Calculated properties

Crystal & Space group & Functional & Result \\
\hline
Li2La2Sb2S & I4/mmm & HSE06 & calculated least direct gap 0.08 eV; calculated band gap with spin-orbit coupling 0.00 eV \\
tetragonal In₃GaSb₄ (indium gallium antimonide) & I4̄2m, tetragonal & GW (G₀W₀@HSE06) & calculated least direct gap 0.44 eV; quasiparticle weight at valence top 0.75; quasiparticle weight at conduction bottom 0.76 \\